DFT results

r2SCAN meta-GGA gives BaSrUNiO6 (space group F-43m) a formation energy of -2.92 eV/atom.
HSE06 hybrid DFT predicts that Re substituting for Cu in triclinic CuWO4 (space group P-1) (1 in 4) (remark: not the ground state) has a computed gap between filled and empty levels of 0.960 eV and a net spin moment of the cell of 4 μB.
r2SCAN meta-GGA predicts that aluminum at the gallium position (site 1 of 3) in Ca4MgGa3 (space group P4/mmm) (1 in 12) has a density of states within about 0.4 eV of the Fermi level of 0.437 states/eV per atom.
r2SCAN meta-GGA gives gallium at the mercury position in MnHgTe2 (space group R-3m) (1 in 7) (remark: doubtful: it relaxed to a cell whose proportions differ from the given one's by over 8%) a substitution energy of -0.16 eV.
DFT (PBEsol) gives BaMg2Ag4Zn (11-20) (space group R-3m) (9.2 Å film) a surface energy of 0.75 J/m2.
HSE06 hybrid DFT predicts that germanium at the aluminum position (11-fold site) in δ-Pd2Al3 (space group P-3m1) (1 in 27) has a density of states within about 0.4 eV of the Fermi level of 0.204 states/eV per atom.
HISS predicts that CaLa3Se4 (space group Cmmm) has a density of states within about 0.4 eV of the Fermi level of 0.395 states/eV per atom.
r2SCAN meta-GGA predicts that Ag2Al2S3Te (space group C2) has a bulk modulus of 60 GPa.
DFT-LDA gives a neutral scandium vacancy defect (site 1 of 2) in ordered YSc1.5In1.5N4 (space group Cmm2) (32-atom cell) (remark: doubtful: the moment doesn't fit the electron count, so bands are partly filled on this k-mesh) a net spin moment of the cell of 1.51 μB and a largest spin moment on one atom of 0.326 μB.
rev-vdW-DF2 gives Hg substituting for Al (5-fold site) in Ti2CoCu3Al2 (space group Pm) (1 in 8) a density of states within about 0.4 eV of the Fermi level of 0.705 states/eV per atom.
DFT-LDA predicts that V4Ni2Pd (space group Cmmm) has a density of states within about 0.4 eV of the Fermi level of 1.139 states/eV per atom.
SevenNet-0 (machine-learned potential) predicts that Ta2NbRu (110) (space group Fm-3m) (9.0 Å film) has a surface energy of 2.16 J/m2.
HSE06 hybrid DFT gives neutral vanadium on the cobalt site (next to 8 Si) in VCo3Si5 (space group I-4m2) (36-atom cell) a density of states within about 0.4 eV of the Fermi level of 0.254 states/eV per atom.
HSE06 hybrid DFT gives a film with its surfaces parallel to the (10-10) planes of Hf2AlB6 (about 9 Å thick ({11-20} on the underlying hexagonal axes), with Ti for the outermost Hf) a computed band gap of 0.00 eV.
r2SCAN meta-GGA gives LaPd4Ge2 (001) (space group P42/mnm) (3.9 Å film) a mean distance to the nearest neighbour of 2.507 Å, a distance between the film's outermost nuclei of 2.444 Å and a shortest distance between two atoms of 2.427 Å.
TASK predicts that K5AuCl4 (space group C2/m) has a hole mass (harmonic mean over directions) of 2.712 m_e.
r2SCAN meta-GGA gives neutral germanium on the tungsten site (next to 3 Ge and 7 Si) in ordered W0.6Mo0.4Ge0.2Si1.8 (space group Fmm2) (45-atom cell) a mean outward shift of the defect site's first shell of neighbours of 0.067 Å and a largest shift of a host atom of 0.104 Å.
r2SCAN meta-GGA gives MgScNi (space group P4/mmm) a density of states within about 0.4 eV of the Fermi level of 0.606 states/eV per atom.
r2SCAN+SOC gives a neutral platinum vacancy defect (site 1 of 5) in Mg3Pt12Ag (space group P4/mmm) (32-atom cell) a density of states within about 0.4 eV of the Fermi level of 0.752 states/eV per atom.
optB88-vdW gives CaPdPtGe2 (space group I-4m2) a density of states within about 0.2 eV of the Fermi level of 0.517 states/eV per atom.
r2SCAN+D3(BJ) gives aluminum at the tin position (site 1 of 3) in Sn3PtS5Te3 (space group Cm) (1 in 6) a density of states within about 0.4 eV of the Fermi level of 0.127 states/eV per atom.
HSE06 hybrid DFT predicts that Fe2CoPtB2 (110) (space group Fmm2) (3.7 Å film) has a density of states within about 0.2 eV of the Fermi level of 0.293 states/eV per atom, a spin polarisation near the Fermi level of -21.48 % and a largest spin moment on one atom of 3.238 μB.
HSE06 hybrid DFT gives YIrGa (001) (space group Pnma) (7.7 Å film) a density of states within about 0.2 eV of the Fermi level of 0.678 states/eV per atom.
HSE06 hybrid DFT predicts that chalcopyrite ZnGeP2 (space group I-42d) has a computed widest gap near the Fermi level of 1.879 eV and a computed gap between filled and empty levels of 1.879 eV. Experimentally, it has a band gap of 2.2 eV (chalcopyrite, 0 K, direct).